Simulation summary

When a Hf atom (in C12H16HfN; bonded to N and 10 C, and to O of the surface) of the adsorbed product of the step O-Hf(MeCp)2(OMe)* + NH3 → O-Hf(MeCp)2(NH2)* + MeOH (earlier: Hf(MeCp)2Me(OMe) binds at O-H and loses Me as CH4) on α-cristobalite SiO2(101) with 4.9 Q³ silanols/nm² (at a coverage of 0.61/nm²) is calculated with r2SCAN+rVV10 (remark: the product may have lower forms), the bond length Hf-N is 2.11 Å, the shortest bond length Hf-C is 2.48 Å, the longest bond length Hf-C is 2.59 Å, the bond length Hf-O (to the surface) is 2.00 Å and the height above the adsorbate-free surface's top heavy atom is 2.0 Å.